Calculated properties

transition-state theory on r2SCAN+rVV10 predicts that the reaction O-Zr(C5H5)(NMe2)2* + NH3 → O-Zr(NH2)(NMe2)2* + CpH (co-reactant's ligand exchange; following O-H* + ZrCp(NMe2)3 → O-Zr(C5H5)(NMe2)2* + HNMe2; the grafted Zr is bonded to one O of the surface) on α-cristobalite SiO2(101) with 4.9 single silanols per nm² (1.63 nm² cell) (remark: this method missed its lab check on barriers; a barrierless path may exist; a higher saddle may lie on the way; the products lie above the transition state) has a common logarithm of the reaction rate in s⁻¹ per open site under 1 Torr of reactant gas at 100 °C of -8.3, a common logarithm of the reaction rate in s⁻¹ per open site under 1 Torr of reactant gas at 200 °C of -5.9, a common logarithm of the reaction rate in s⁻¹ per open site under 1 Torr of reactant gas at 300 °C of -4.3, a common logarithm of the reaction rate in s⁻¹ per open site under 1 Torr of reactant gas at 400 °C of -3.2, a log10 of the rate constant (s⁻¹) for reaction from the adsorbed state at 100 °C of -6.5 and a log10 of the rate constant (s⁻¹) for reaction from the adsorbed state at 200 °C of -2.4.

transition-state theory on HSE06-D3(BJ)//r2SCAN+rVV10 gives the etch step (*Ge)Si(OH)3 + HF(g) → *GeH + SiF(OH)3(g) (HF breaking the last Si-Ge back bond) on (111)-oriented germanium in which every top surface atom carries one H atom (A<sub>cell</sub> = 1.25 nm²) (remark: r2SCAN+rVV10 missed its lab check on barriers) a log10 of the elementary-step rate per free surface site in s⁻¹ from the gas at p = 1 Torr and T = 25 °C of -17.9, a log10 of the elementary-step rate per free surface site in s⁻¹ from the gas at p = 1 Torr and T = 250 °C of -9.5, a log10 of the elementary-step rate per free surface site in s⁻¹ from the gas at p = 1 Torr and T = 600 °C of -4.9, a log10 of the rate constant in s⁻¹ for reaction from the adsorbed state at 25 °C of -14.8, a log10 of the rate constant in s⁻¹ for reaction from the adsorbed state at 250 °C of -3.3 and a log10 of the rate constant in s⁻¹ for reaction from the adsorbed state at 600 °C of 2.9.

transition-state theory on rev-vdW-DF2//r2SCAN+rVV10 gives the etch step (*Ge)2(*SiH)Ge• + COF2(g) → (*Ge)2(*SiH)GeF + COF(g) (the dangling bond taking F from COF2) on Si0.5Ge0.5(100)-(2×1), with one H on each dimer atom (1.22 nm² cell) (remark: r2SCAN+rVV10 missed its lab check on barriers; one random arrangement of the alloy; semilocal DFT tends to lower or remove radicals' barriers) a log10 of the elementary-step rate per free surface site in s⁻¹ from the gas at p = 1 Torr and T = 25 °C of -11.3, a log10 of the elementary-step rate per free surface site in s⁻¹ from the gas at p = 1 Torr and T = 250 °C of -5.3, a log10 of the elementary-step rate per free surface site in s⁻¹ from the gas at p = 1 Torr and T = 600 °C of -1.8, a log10 of the rate constant in s⁻¹ for reaction from the adsorbed state at 25 °C of -3.8 and a log10 of the rate constant in s⁻¹ for reaction from the adsorbed state at 250 °C of 3.2.